Ga on Zn's site next to a vacancy of In in InGaZnO4 (P2/m) (with its cations ordered, in its lowest form at each charge) was studied in HSE (remark: the supercell may bias an open shell's anisotropy; not checked against measurements), where its P_min (q = -1, EF at VBM), lowest principal value of the elastic dipole tensor Pij (P > 0 for expansion) equals -4.0 eV, its elastic dipole P_mid (intermediate eigenvalue, positive for outward expansion of the crystal), charge -1, EF = VBM equals -0.1 eV and its P1 in the -1 charge state for EF = Ev (elastic dipole principal values ordered P1 ≥ P2 ≥ P3, positive for dilatation of the crystal) equals 1.8 eV.